DFT results

We ran HSE06 on Sc on Zr's site next to interstitial H in monoclinic ZrO2 (P21/c) (charge -1, spin 1/2, about C1 symmetry, nucleus: Zr with 7 O at 2.13 to 2.26 Å, with the most spin) (remark: hardly checked against measurements for such a metal; this charge is never the stable one; much of the isotropic part may be the PAW potential's error; the isotropic part is numerically unsure by about 3 MHz; the orbital term is left out, and may be large; the isotropic part lacks core polarization) and found that its ⁹¹Zr Fermi contact term A$_{iso}$ is 73.2 MHz.